Crystal & Symmetry & Case & Method & Remark & Result \\
\hline
silicon (100) surface in the 2×1 reconstruction with one hydrogen atom bonded to each dimer atom & - & Hf atom (in Br3Hf; bonded to 3 Br, and to Si of the surface) of the adsorbed product of the step Si-H* + HfBr4 → Si-HfBr3* + HBr, adsorption density 0.85 nm⁻² & r²SCAN ΔSCF on r²SCAN+rVV10 geometries & its lab check passed, but had no case like this; its calibration, in a metal, may not carry over; the product may have lower forms; less sure, as electrons probably drifted into a level that the hole pulls down; less sure for a transition metal in a compound & Hf 4f7/2 XPS binding energy referred to the vacuum level of the surface before adsorption and calibrated to a single measured peak 21.55 eV \\
reaction SiN(C(CH3)(NCH(CH3)2))(CH(CH3)2)* → iPr-amd* + Si* on Si-terminated NiSi2(111) & - & iPr-amd: N,N'-diisopropylacetamidinate & rev-vdW-DF2 & not checked against measurements & reaction energy for separately adsorbed reactants and products -0.28 eV \\
hydrogenated amorphous silicon carbide (SiC:H) with 42% H (modelled as Si40C44H60) & - & reaction Si-H + HCl → Si-Cl + H2 of one molecule with one Si-H bond, at one 1.48 Å bond picked as typical, with the attacked Si bonded to H at 1.48, C at 1.92, C at 1.93 and C at 2.03 Å, and the leaving H to 1 Si & r²SCAN+rVV10 & the glass is a bond-switching model & calculated Eg(Γ) before the molecule arrives 3.07 eV; calculated Γ-point electronic gap of the cell in the initial state (molecule in place, not yet reacted) 3.10 eV; calculated Eg(Γ) at the transition state 2.27 eV; calculated Γ-point band gap of the product supercell 3.07 eV \\
amorphous SiO₂ with 4.1 OH/nm² & - & reaction O-H* + Hf(MeCp)2Me(OMe) → O-Hf(MeCp)2(OMe)* + CH4 (Hf(MeCp)2Me(OMe) = methoxo(methyl)bis(methylcyclopentadienyl)hafnium) at a full inhibitor layer of (dimethylamino)trimethylsilane (bound by SiMe3(NMe2) + H* → SiC3H9* + C2H7N; 2.8 per nm²), in-plane cell area 1.45 nm², pressure of the gas 10 Pa & transition-state theory on ωB97M-V//r²SCAN+rVV10 & not checked against measurements; a structure isn't fully relaxed; from a constrained structure, not a true saddle; one patch of a glass that a learned potential made; the final products' energy is unknown; the slab has a lower form; with estimated vibrations & log10 of the net turnover frequency in s⁻¹ at 150 °C, neglecting competing reactions -33.3; log10 of the net turnover frequency in s⁻¹ at 250 °C, neglecting competing reactions -27.7; log10 of the net turnover frequency in s⁻¹ at 350 °C, neglecting competing reactions -23.8 \\
the reaction CuI* + SiH3* → Cu* + SiH3I* on Cu(111) & - & - & rev-vdW-DF2 & this method puts whole depositions too far uphill & reaction energy for separately adsorbed reactants and products 0.99 eV \\
carbon atom replacing sulfur in a free-standing 1T-HfS₂ monolayer & - & - & dielectric-dependent range-separated hybrid r²SCAN & one charge is never the lowest in HSE06 (negative U); such values missed their lab check & ε(2-/1-) − Ev 1.73 eV; Ec − ε(2-/1-) 1.32 eV; (-1/-2) charge transition level relative to the vacuum level -5.76 eV \\
adsorbate-free cubic-phase TaN(100) with structural distortion & - & surface Ta atom (bonded to 5 N, and to O of the adsorbate; 0.1 Å below the adsorbate-free surface's top heavy atom) beside reacted N2O (split into N2 (on Ta) and O (on Ta)), adsorption density 0.65 nm⁻² & PBEsol ΔSCF on r²SCAN+rVV10 geometries & its lab check passed, but had no case like this; the thin slab distorts; the surface is metastable, as it has a lower form; the slab is probably too thin, so it may be 0.4 eV off; its calibration, in a metal, may not carry over; other products may be lower & Ta 4f7/2 binding energy (referenced to the Fermi level, calibrated to one measured line) 24.35 eV \\
TaCl5 adsorbed on bare Co(0001) & - & coverage 1.19 per nm², intact & r²SCAN+rVV10 & this method missed its lab check & adsorption energy, defined as E(adsorbate/surface) − E(surface) − E(free adsorbate) -3.04 eV \\
Al & Fm3̄m & substitutional Mo on the Al site at the maximum of the generalized stacking fault energy (GSFE) curve for 1/6[112̄] slip on the (111) plane & r2SCAN & not checked against measurements; the reference site may not be converged & E_seg at the site nearest the fault plane, negative for binding 0.102 eV; E_seg at the most stable site near the fault, negative for binding -0.024 eV; change in fault energy per 1% of sites, estimated for a dilute random solid solution 5.4 mJ/m² \\
Br-substituted a-InGaZnO₄ (initially bare, 3.4 O nm⁻² replaced, 2 Br for each) & - & reaction O(surface) + Br2(g) → 2 Br(surface) + 1/2 O2(g), 1.16 nm² supercell & HSE06//r²SCAN+rVV10 & not checked against measurements; a rebuilt layer, which a real surface needn't reach; one patch of a glass that a learned potential made & cumulative average reaction energy up to this coverage, starting from zero -0.87 eV \\
loss of one O atom from adsorbed HCHO to the Ir(111) surface, leaving CH₂* and O* & - & - & harmonic transition-state theory on optB88-vdW//rev-vdW-DF2 & the same calculation in rev-vdW-DF2 missed its lab check on barriers & log10 kf(200 °C) in s⁻¹ 3.8; log10 kf(300 °C) in s⁻¹ 5.5; log10 kf(400 °C) in s⁻¹ 6.7; log10 of the site-normalized backward rate constant in s⁻¹ at unit coverages, 300 °C 3.3; log10 of the reactive sticking coefficient at 300 °C -3.7 \\
monoclinic HfO₂ & P2₁/c & Cr_Hf, total magnetic moment 1 μB for q = +1 and 2 μB for q = 0 & HSE06 & such values missed their lab check & relaxation energy in charge state +1, from the equilibrium geometry of charge state 0 1.03 eV; HR factor, q = +1, starting at the q = 0 geometry 29; effective phonon energy ħΩ in charge state +1, along the +1/0 configuration coordinate 29 meV; relaxation energy in charge state 0, from the equilibrium geometry of charge state +1 1.26 eV; HR factor, q = 0, starting at the q = +1 geometry 38; effective phonon energy ħΩ in charge state 0, along the +1/0 configuration coordinate 29 meV \\